Compound  Space group  System  Method  Remark  Defect formation enthalpy ΔH_f [eV]
CaSb3  C2/m  neutral Sb interstitial, 32-atom cell, Sb-rich  rMS-RPBEl  doubtful: it includes the strain energy of another functional's geometry  1.38
In5GaP4Sb2  C222  neutral In monovacancy (V_In) (site 1 of 3), 24-atom supercell, referenced to the pure elements  r²SCAN  doubtful  2.77
Cs2IrOCl5  Cmcm  neutral Cl interstitial, 36-atom cell, from the pure elements  GGA-PBEsol  -  0.07
Zr2BTe  P63/mmc  neutral B monovacancy (V_B), 32-atom supercell, referenced to the pure elements  LDA  doubtful: it includes the strain energy of another functional's geometry  2.06
AuCu7Sn8  P2/m  neutral Cu vacancy (site 2 of 5), 32-atom cell, from the pure elements  GGA-PBEsol  -  0.42
SnSi15  P3m1  neutral Si monovacancy (V_Si) (site 5 of 15), supercell of 64 atoms, under silicon-rich conditions  r2SCAN+SOC  doubtful: it includes the strain energy of another functional's geometry  2.92
Au3Cu5Sn8  P3m1  neutral Au monovacancy (V_Au) (site 1 of 3), 48-atom supercell, referenced to the pure elements  SevenNet-0 (machine-learned potential)  -  0.80
MgSn2O3  Pmmn  neutral Mg antisite on the Sn site (Mg_Sn), 24-atom supercell, referenced to the pure elements  MACE-MPA-0+D3(BJ) (machine-learned potential)  -  -1.68
CoPtF6  P-31c  neutral Co monovacancy (V_Co), 48-atom supercell, referenced to the pure elements  r2SCAN+rVV10  doubtful: it includes the strain energy of another functional's geometry  5.01
Zr4CuC2  Cmcm  neutral interstitial B atom (B_i), 28-atom supercell, referenced to the pure elements  MS1  doubtful: it includes the strain energy of another functional's geometry  1.16
Mg2Hf2Ti  I4/mmm  neutral H interstitial, 25-atom cell, from the pure elements  GAM  doubtful: it includes the strain energy of another functional's geometry  -0.34
WPt3  Pmmn  neutral W monovacancy (V_W), supercell of 32 atoms, under tungsten-rich conditions  GGA-PBEsol  -  2.04
Sc5SbTe5  P-1  neutral Sc monovacancy (V_Sc) (site 3 of 3), 33-atom supercell, referenced to the pure elements  HSE  doubtful: it includes the strain energy of another functional's geometry  1.17
Ca3LaAu4  Im-3m  neutral La-on-Au antisite, 32-atom cell, from the pure elements  GGA-PBEsol  -  2.33
Sr2ScO3Cl  P4/nmm  neutral Cl monovacancy (V_Cl), 28-atom supercell, referenced to the pure elements  HSE  doubtful: it includes the strain energy of another functional's geometry  4.54
Hf2ZrRhAu2Al3  Amm2  neutral H interstitial, 36-atom cell, from the pure elements  PET-OMat-S (machine-learned potential)  -  0.13
Y5Sc3Sb8  R-3m  neutral Sc antisite on the Y site (Sc_Y) (site 2 of 3), 32-atom supercell, referenced to the pure elements  HSE  doubtful: it includes the strain energy of another functional's geometry  0.49
W2AgCuAl8  P312  neutral Al monovacancy (V_Al) (next to 1 Ag, 8 Al, 1 Cu and 2 W), 36-atom supercell, referenced to the pure elements  r2SCAN+SOC  doubtful: it includes the strain energy of another functional's geometry  1.93
Zr4IrGa  I422  neutral Zr monovacancy (V_Zr), 24-atom supercell, referenced to the pure elements  rev-vdW-DF2  doubtful: it includes the strain energy of another functional's geometry  3.12
GaAlBN3  Cc  neutral Al monovacancy (V_Al), 36-atom supercell, referenced to the pure elements  optPBE-vdW  doubtful: it includes the strain energy of another functional's geometry  8.07
Cu2InAlSSe3  P1  neutral S monovacancy (V_S), 40-atom supercell, referenced to the pure elements  GGA-PBEsol  -  2.88
W3GeSi5  Fmm2  neutral Ge antisite on the Si site (Ge_Si) (next to 5 Si and 5 W), 27-atom supercell, referenced to the pure elements  GGA-PBEsol  -  0.71
copper tetraiodomercurate  P-42m  neutral interstitial H atom (H_i), 28-atom supercell, referenced to the pure elements  BLYP  doubtful: it includes the strain energy of another functional's geometry  1.04
NbRhAu  I4mm  neutral Nb monovacancy (V_Nb), 27-atom supercell, referenced to the pure elements  PET-MAD-S 1.6 (machine-learned potential)  -  2.48
Fe3Co2  I4/mmm  neutral Fe monovacancy (V_Fe) (next to 4 Co and 4 Fe), supercell of 25 atoms, under iron-rich conditions  GGA-PBEsol  -  1.94
vanadium(II) sulfide  P-6m2  neutral vanadium monovacancy (v_V), supercell of 36 atoms, under sulfur-rich conditions  r2SCAN-L  doubtful: it includes the strain energy of another functional's geometry  -1.36
Sr3Al11  Immm  neutral Al vacancy (6-fold site), 42-atom cell, Al-rich  r²SCAN  -  0.84
Mo2SeTe3  -  neutral Te monovacancy (V_Te) (site 1 of 3) in a sheet, 36-atom supercell, referenced to the pure elements  LDA  doubtful: it includes the strain energy of another functional's geometry  2.33
Cd2Hg2SeTe3  Pmm2  neutral Te monovacancy (V_Te) (site 1 of 2), 32-atom supercell, referenced to the pure elements  HSE  -  1.97
Zr2Pd2Ag2InAl  P-4m2  neutral In monovacancy (V_In), 32-atom supercell, referenced to the pure elements  WC  doubtful: it includes the strain energy of another functional's geometry  3.03
La2CN3Cl  Cmmm  neutral Cl vacancy, 28-atom cell, from the pure elements  r²SCAN  -  4.76
NbCoTe2  P3m1  neutral Te monovacancy (V_Te) (4-fold site), 36-atom supercell, referenced to the pure elements  r²SCAN  doubtful: it includes the strain energy of another functional's geometry  2.38